DFT results

crystal & symmetry & case & functional & remark & result \\
\hline
Zn2Hg2SeTe3 & P3m1 & -1.6% biaxial strain in the (10-10) plane & Stillinger-Weber (force field) & - & lowest optical phonon at the zone centre (negative if imaginary) 31.41 cm⁻¹ \\
monoclinic MgZnO2 & C2/c, no. 15 & - & DFT (PBEsol) & - & lowest optical phonon at the zone centre (negative if imaginary) -122.6 cm⁻¹ \\
triclinic Zn3V2O8 (zinc orthovanadate) & P-1, no. 2 & - & r2SCAN meta-GGA & - & lowest optical phonon at the zone centre (negative if imaginary) 61.80 cm⁻¹ \\
orthorhombic LaYO3 & Pnma & - & DFT (PBEsol) & - & lowest optical phonon at the zone centre (negative if imaginary) 61.66 cm⁻¹; mean electronic relative permittivity 4.654; long-wavelength refractive index (mean over directions) 2.157 \\
cubic HfMnPdRh & F-43m, no. 216 & - & r2SCAN meta-GGA & - & lowest optical phonon at the zone centre (negative if imaginary) 127.6 cm⁻¹ \\
orthorhombic Sc2HfTe4 & Cmmm, no. 65 & - & r2SCAN meta-GGA & - & lowest optical phonon at the zone centre (negative if imaginary) 38.87 cm⁻¹ \\
tetragonal Ni2GaSi & P4/mmm, no. 123 & - & PET-OMat-S (machine-learned potential) & - & lowest optical phonon at the zone centre (negative if imaginary) 117.1 cm⁻¹ \\
hexagonal La2Pd2GeAs & P-6m2, no. 187 & - & HSE06 hybrid DFT & - & lowest optical phonon at the zone centre (negative if imaginary) 43.10 cm⁻¹ \\
Ruddlesden-Popper Sr3Fe2O6 & - & shear strain of +1.5% between the [001] and [110] directions & r2SCAN meta-GGA & not the ground state & lowest optical phonon at the zone centre (negative if imaginary) 85.82 cm⁻¹ \\
rhombohedral LaNiCu2 & R3m, no. 160 & - & DFT (PBEsol) & - & lowest optical phonon at the zone centre (negative if imaginary) 68.35 cm⁻¹; resistivity from phonons at 300 K (in the basal plane) 19.37 μΩ cm; resistivity from phonons at 300 K (along c) 53.54 μΩ cm; electron-phonon coupling constant λ 0.275; electrons' mean free path at 300 K 7.203 nm \\
monoclinic MgAgInTe3 & Cm, no. 8 & - & HSE06 hybrid DFT & - & lowest optical phonon at the zone centre (negative if imaginary) 33.47 cm⁻¹ \\
rhombohedral V6WO12 & R-3, no. 148 & - & DFT (PBEsol) & - & lowest optical phonon at the zone centre (negative if imaginary) 120.2 cm⁻¹ \\
trigonal ZrPt2S2Se4 & P3m1, no. 156 & - & rVV10 & - & lowest optical phonon at the zone centre (negative if imaginary) 26.26 cm⁻¹ \\
monoclinic Zn2Y2Cu2As3P & Cm, no. 8 & +2% equibiaxial strain in (001), other strain components zero & DFT (PBEsol) & - & lowest optical phonon at the zone centre (negative if imaginary) 59.75 cm⁻¹ \\
tetragonal CoNi2Cd3 & P4/mmm, no. 123 & at the lattice parameters of CoNi2Ga3 & HSE06 hybrid DFT & - & lowest optical phonon at the zone centre (negative if imaginary) 135.3 cm⁻¹ \\
orthorhombic Ga2S2BrI & Pmm2, no. 25 & - & r²SCAN+D3(BJ) & - & lowest optical phonon at the zone centre (negative if imaginary) 50.95 cm⁻¹ \\
tetragonal HfPdNi2Ge2 & P4mm, no. 99 & - & DFT (PBEsol) & - & lowest optical phonon at the zone centre (negative if imaginary) 65.74 cm⁻¹; resistivity from phonons at 300 K (in the basal plane) 65.99 μΩ cm; resistivity from phonons at 300 K (along c) 104.9 μΩ cm; electron-phonon coupling constant λ 0.794; electrons' mean free path at 300 K 1.852 nm \\
rhombohedral YAgOTe & R-3m, no. 166 & - & HSE06 hybrid DFT & - & lowest optical phonon at the zone centre (negative if imaginary) 71.56 cm⁻¹ \\
DyNi4Sn & Cmmm & - & PET-OMat-S (machine-learned potential) & - & lowest optical phonon at the zone centre (negative if imaginary) 72.97 cm⁻¹ \\
rhombohedral InGa3Te2Se2 & R3m, no. 160 & (0001) plane strained biaxially by +1% & rVV10 & - & lowest optical phonon at the zone centre (negative if imaginary) 19.99 cm⁻¹ \\
tetragonal La2InGa & P4/mmm, no. 123 & - & HSE06 hybrid DFT & - & lowest optical phonon at the zone centre (negative if imaginary) 75.87 cm⁻¹ \\
HfTiGaC & P-3m1 & - & DFT (PBEsol) & - & lowest optical phonon at the zone centre (negative if imaginary) 72.18 cm⁻¹; resistivity from phonons at 300 K (in the basal plane) 12.14 μΩ cm; resistivity from phonons at 300 K (along c) 71.71 μΩ cm; electron-phonon coupling constant λ 0.210; electrons' mean free path at 300 K 10.36 nm \\
monoclinic Pt6CdAg3 & Pm, no. 6 & (010) plane strained biaxially by +0.75% & DFT (PBEsol) & - & lowest optical phonon at the zone centre (negative if imaginary) 35.12 cm⁻¹ \\
orthorhombic MgPd5 & Cmmm, no. 65 & pressure: 4.5 GPa & PET-OMat-S (machine-learned potential) & - & lowest optical phonon at the zone centre (negative if imaginary) 120.1 cm⁻¹ \\